DFT-PBEsol predicts that CsKMoOF5 (Imm2) has a volume of 19.5 Å³ per atom.
HISS predicts that the (10-11) surface plane of SrAg2Te2 (P-3m1) (7.1 Å film) (remark: doubtful: it includes the strain energy of another functional's geometry) has a surface energy γ of 0.21 J m⁻².
DFT-r2SCAN gives CdMg4ZnTe6 (Cm) a D_calc of 4.349 g/cm³, a mean nearest-neighbour distance of 2.752 Å, a lattice parameter a of 23.62 Å, a unit-cell edge length b of 4.532 Å, a unit-cell parameter c of 7.423 Å and a cell angle beta (conventional cell) of 90.03 °.
r²SCAN+rVV10 gives a neutral P vacancy (next to 3 Al and 1 Ga) in In2GaAl3P6 (Pm) (24-atom cell, from the pure elements) a defect formation energy of 4.36 eV.
DFT-PBEsol predicts that the (11-20) surface plane of CuSiAsS (R3m) (7.5 Å film) has a calculated Eg (direct) of 0.718 eV.
DFT-HSE06 predicts that a substitutional Ga impurity at the B site in silver tetracyanoborate (AgBC4N4) (P-43m) (1 in 4) has a calculated largest Eg near the Fermi energy of 5.825 eV and a calculated E_gap (HOMO-LUMO) of 5.825 eV.
DFT-PBEsol predicts that the (10-11) surface plane of mu-Ta6Co7 (4.1 Å film) has a DOS within ~0.2 eV of EF of 1.269 states/eV per atom.
HSEsol predicts that the (11-20) surface plane of NaGdSe2 (R-3m) (4.1 Å film) (remark: doubtful: it includes the strain energy of another functional's geometry) has a surface energy γ of 0.64 J m⁻².
r²SCAN+rVV10 predicts that Mn substituting for Zr in ZrTe (P-6m2) (1 in 18) has a DOS within ~0.4 eV of EF of 0.302 states/eV per atom, a spin polarization around the Fermi energy of 18.71 %, a total magnetic moment per cell of 3.802 Bohr magnetons and a maximum site-projected spin moment of 4.282 Bohr magnetons.
mBEEF predicts that FrCdP (P4/nmm) has an electron effective mass m* of 0.14 mₑ.
DFT-PBEsol predicts that a substitutional Al impurity at the Ga site (12-fold site) in UPtGa5 (P4/mmm) (5% Al) (remark: not the ground state; doubtful) has a total magnetic moment per cell of 3.737 Bohr magnetons.
rMS-RPBEl predicts that the (111) surface plane of iron (Fe) (Fm-3m) (5.9 Å film) has a DOS within ~0.2 eV of EF of 1.345 states/eV per atom and a spin polarization around the Fermi energy of -75.76 %.
LAK predicts that Au4In4Te3Se5 (P1) (remark: doubtful: it includes the strain energy of another functional's geometry) has a formation energy per atom of -0.50 eV per atom.
DFT-r2SCAN predicts that Ti3VCo4 (P4/mmm) has a lattice parameter a of 2.971 Å, a unit-cell parameter c of 11.79 Å, a D_calc of 6.866 g/cm³, a mean nearest-neighbour distance of 2.559 Å and a min. internuclear distance of 2.541 Å.
DFT-HSE06 gives a neutral Se vacancy (site 3 of 3) in Zn7S4Se3 (Cm) (28-atom cell) a calculated largest Eg near the Fermi energy of 2.154 eV and a calculated E_gap (HOMO-LUMO) of 2.154 eV.
r²SCAN-L gives SrSnSeS (Cm) an electron effective mass m* of 0.22 mₑ.